r²SCAN gives the (110) face of Ir8BaP4 [I4/m, No. 87] (t_film = 7.3 Å) a mean distance to the nearest neighbour of 2.348 Å, a distance between the film's outermost nuclei of 5.526 Å and a shortest distance between two atoms of 2.223 Å.
r²SCAN gives the (10-10) face of Ga6SbAs5 [P31m, No. 157] (t_film = 18.2 Å) a mean distance to the nearest neighbour of 2.456 Å, a distance between the film's outermost nuclei of 16.71 Å and a shortest distance between two atoms of 2.388 Å.
GGA-PBEsol predicts that the (11-20) face of Ni3Co [R-3m, No. 166] (t_film = 3.7 Å) has a mean distance to the nearest neighbour of 2.315 Å, a distance between the film's outermost nuclei of 2.290 Å and a shortest distance between two atoms of 2.239 Å.
r²SCAN gives the (100) surface of FrK2CrO4 [I-42m] (6.4 Å film) a mean distance to the nearest neighbour of 2.055 Å, a distance between the film's outermost nuclei of 5.531 Å and a shortest distance between two atoms of 1.675 Å.
GGA-PBEsol gives the (110) face of L10 NiFe [P4/mmm, No. 123] (t_film = 8.7 Å) a mean distance to the nearest neighbour of 2.439 Å, a distance between the film's outermost nuclei of 6.961 Å and a shortest distance between two atoms of 2.422 Å.
r²SCAN gives the (101) face of Ni4CaSi2 [I4/mcm, No. 140] (t_film = 5.1 Å) (remark: doubtful: the cells may differ in a second way, such as a distortion that only some of them made, so their differences needn't come from the stated change) a mean distance to the nearest neighbour of 2.360 Å, a distance between the film's outermost nuclei of 4.476 Å and a shortest distance between two atoms of 2.275 Å.
r²SCAN predicts that the (110) face of BiInMg [F-43m, No. 216] (t_film = 9.9 Å) has a mean distance to the nearest neighbour of 2.982 Å, a distance between the film's outermost nuclei of 7.473 Å and a shortest distance between two atoms of 2.891 Å.
r²SCAN predicts that the (101) face of Sc3GeN [P4/mbm, No. 127] (t_film = 5.3 Å) has a mean distance to the nearest neighbour of 2.198 Å, a distance between the film's outermost nuclei of 5.144 Å and a shortest distance between two atoms of 1.923 Å.
HSE06+D3 predicts that a nanosheet of MgSb2F8 [C2/m, No. 12] (2L) has a mean distance to the nearest neighbour of 1.991 Å, a height between the outermost atoms of 7.966 Å and a mean spacing of the layers of 5.017 Å.
r²SCAN gives the (10-10) face of Sn6PdBa2 [P-3m1, No. 164] (t_film = 11.9 Å) a mean distance to the nearest neighbour of 2.925 Å, a distance between the film's outermost nuclei of 9.851 Å and a shortest distance between two atoms of 2.702 Å.
HSE gives the (11-20) face of MgZrO3 (magnesium zirconate) [R-3, No. 148] (t_film = 10.7 Å) a mean distance to the nearest neighbour of 2.009 Å, a distance between the film's outermost nuclei of 9.927 Å and a shortest distance between two atoms of 1.870 Å.
r²SCAN gives the (010) face of BiFePb2O6 [C2/m, No. 12] (t_film = 8.5 Å) (remark: not the ground state) a mean distance to the nearest neighbour of 2.035 Å, a distance between the film's outermost nuclei of 8.034 Å and a shortest distance between two atoms of 1.686 Å.
HSE predicts that the (11-20) surface of InAlBP3 [P3m1] (7.4 Å film) has a mean distance to the nearest neighbour of 2.181 Å, a distance between the film's outermost nuclei of 6.768 Å and a shortest distance between two atoms of 1.919 Å.
r²SCAN gives the (11-20) face of InZr4SiC2 [P-6m2, No. 187] (t_film = 8.3 Å) a mean distance to the nearest neighbour of 2.336 Å, a distance between the film's outermost nuclei of 6.620 Å and a shortest distance between two atoms of 2.149 Å.
r²SCAN predicts that the (110) surface of YScCu2 [P4/mmm] (9.4 Å film) has a mean distance to the nearest neighbour of 2.687 Å, a distance between the film's outermost nuclei of 7.422 Å and a shortest distance between two atoms of 2.594 Å.
r²SCAN gives the (100) surface of Cs2CuMnCl6 [I4/mmm] (10.8 Å film) a mean distance to the nearest neighbour of 2.527 Å, a distance between the film's outermost nuclei of 10.60 Å and a shortest distance between two atoms of 2.206 Å.
r²SCAN gives the (11-20) face of ZnNiPdSr [R3m, No. 160] (t_film = 4.3 Å) a mean distance to the nearest neighbour of 2.533 Å, a distance between the film's outermost nuclei of 2.264 Å and a shortest distance between two atoms of 2.402 Å.
HSE predicts that the (100) face of CaWO4 (calcium tungsten oxide) [I4_1/amd, No. 141] (t_film = 11.0 Å) has a mean distance to the nearest neighbour of 1.863 Å, a distance between the film's outermost nuclei of 9.999 Å and a shortest distance between two atoms of 1.743 Å.
r²SCAN gives the (11-20) face of AlAgCo2 [P3m1, No. 156] (t_film = 5.4 Å) a mean distance to the nearest neighbour of 2.429 Å, a distance between the film's outermost nuclei of 4.357 Å and a shortest distance between two atoms of 2.307 Å.
GGA-PBEsol predicts that a (100)-oriented film of GaAuCa (about 8 Å thick, orientation given in the ordered crystal's axes, with strontium in place of the outermost calcium) has a mean distance to the nearest neighbour of 2.747 Å, a height between the outermost atoms of 7.162 Å and a distance from a replaced site to the nearest atom of the rest of the film of 3.160 Å.
r²SCAN gives the (100) face of Pd6LaTe2 [I4mm, No. 107] (t_film = 6.2 Å) a mean distance to the nearest neighbour of 2.703 Å, a distance between the film's outermost nuclei of 4.936 Å and a shortest distance between two atoms of 2.556 Å.
r²SCAN predicts that the (11-20) face of CuPd2Mg6 [P-3m1, No. 164] (t_film = 4.6 Å) has a mean distance to the nearest neighbour of 2.655 Å, a distance between the film's outermost nuclei of 3.124 Å and a shortest distance between two atoms of 2.598 Å.
r²SCAN gives the (100) face of Ti3Hf2Ge4 [P2_1/c, No. 14] (t_film = 12.9 Å) a mean distance to the nearest neighbour of 2.591 Å, a distance between the film's outermost nuclei of 11.95 Å and a shortest distance between two atoms of 2.527 Å.
r²SCAN predicts that the (110) face of ScY2Mg3 [P4/mmm, No. 123] (t_film = 5.2 Å) has a mean distance to the nearest neighbour of 3.107 Å, a distance between the film's outermost nuclei of 3.226 Å and a shortest distance between two atoms of 3.010 Å.